[TASK] near-interface V_N, Si₃N₄ on the polar faces of Al₀.₂₅Ga₀.₇₅N, 2.3 Å from the N-face Al₀.₂₅Ga₀.₇₅N (0001̄) interface (interface 2) into the amorphous Si₃N₄, bonded to 3 Si (remark: one site in one model; a metastable level in HSE06; the glass itself may hold the carrier; a nearby site is lower; a lower state of another sort isn't counted; the defect moves or rebonds away from this site; the same calculation in HSE06 missed its lab check): thermodynamic charge transition level ε(+1/0) referenced to the Al₀.₂₅Ga₀.₇₅N valence band maximum = 2.74 eV
[TASK] interstitial H near the interface of Al2O3 on Al0.25Ga0.75N(0001), 1.2 Å into the amorphous Al2O3 from interface 1, the Ga face, (0001), of Al0.25Ga0.75N against Al2O3, bonded to 1 O at charge +1, bonded to 1 Al at charge -1 (remark: one site in one model; a metastable level in HSE06; the H stays a proton, with its electrons on the stack's own atoms; its depth differs with its charge; the same calculation in HSE06 missed its lab check): thermodynamic charge transition level ε(0/-1) referenced to the Al₀.₂₅Ga₀.₇₅N valence band maximum = 2.09 eV